Al3NPAs (space group #156) was studied in DFT-PBEsol, where its lattice constant a equals 3.654 Å, its lattice constant c equals 9.093 Å and its density equals 3.172 g/cm³. Within DFT-PBEsol, ordered Ga0.875Al0.125P (space group #115) (-2.4% biaxial strain in the (001) plane) is found to have a lattice constant a of 3.758 Å, a lattice constant c of 22.23 Å, a density of 4.037 g/cm³, a mean distance to the nearest neighbour of 2.336 Å, a shortest distance from Ga to its first shell of neighbours of 2.335 Å and a longest distance from Ga to its first shell of neighbours of 2.338 Å. Within DFT-PBE, dysprosium manganese germanide (DyMnGe3) (space group #194) is found to have a lattice constant a of 6.104 Å and a lattice constant c of 5.591 Å. Within DFT-PBE, TiNbCu2 (space group Pmm2) (at 2 GPa) is found to have a lattice constant a of 2.720 Å, a lattice constant b of 4.639 Å, a lattice constant c of 4.662 Å, a density of 7.562 g/cm³, a mean distance to the nearest neighbour of 2.686 Å and a shortest distance from Nb to its first shell of neighbours of 2.690 Å. lithium tantalum cobalt oxide (Li4TaCo3O8) (space group #166) was studied in DFT-PBEsol, where its lattice constant a equals 5.824 Å, its lattice constant c equals 14.67 Å, its density equals 5.937 g/cm³ and its mean distance to the nearest neighbour equals 2.026 Å. Within DFT-PBEsol, ordered Ge0.3Si0.7 (space group #160) (-1% biaxial strain in the (0001) plane) is found to have a lattice constant a of 3.850 Å, a lattice constant c of 47.81 Å, a density of 3.364 g/cm³, a mean distance to the nearest neighbour of 2.362 Å, a shortest distance from Ge to its first shell of neighbours of 2.370 Å and a longest distance from Ge to its first shell of neighbours of 2.444 Å. Within DFT-PBE, YZr4Ni5Sn5 (space group R3m) is found to have a lattice constant a of 4.370 Å and a lattice constant c of 54.01 Å. Within DFT-PBEsol, ordered NaTa0.5Nb0.5O3 (space group #146) is found to have a lattice constant a of 5.492 Å, a lattice constant c of 13.65 Å, a density of 5.808 g/cm³, a mean distance to the nearest neighbour of 2.020 Å and a shortest distance from Ta to its first shell of neighbours of 1.926 Å. Within DFT-PBEsol, a two-dimensional crystal of ZrSnS2Se2 is found to have a lattice constant a of 3.658 Å, a lattice constant b of 6.500 Å, a mean distance to the nearest neighbour of 2.608 Å and a height between the outermost atoms of 3.290 Å. Within DFT-PBEsol, strontium niobium oxide (SrNbO3) (space group #221) (at 10 GPa) is found to have a lattice constant a of 3.955 Å, a density of 6.135 g/cm³, a mean distance to the nearest neighbour of 2.141 Å and a mean distance from the Nb site to its 6 nearest neighbours of 1.977 Å. Experiment gives SrNbO3 (cubic perovskite, Pm-3m) at ambient pressure a = 4.023 Å. Within DFT-PBEsol, palladium nickel silicide (PdNiSi) (space group #189) (+4.5% uniaxial strain along [0001]) is found to have a lattice constant a of 5.981 Å, a lattice constant c of 3.600 Å, a density of 8.630 g/cm³, a mean distance to the nearest neighbour of 2.335 Å, a shortest distance from Pd to its first shell of neighbours of 2.419 Å and a longest distance from Pd to its first shell of neighbours of 2.777 Å. Within DFT-PBEsol, Sn3C2Ge (space group I-4m2) (-1% uniaxial strain along [110]) is found to have a lattice constant a of 3.783 Å, a lattice constant c of 16.29 Å, a density of 6.450 g/cm³, a mean distance to the nearest neighbour of 2.284 Å, a shortest distance from C to its first shell of neighbours of 2.225 Å and a longest distance from C to its first shell of neighbours of 2.244 Å.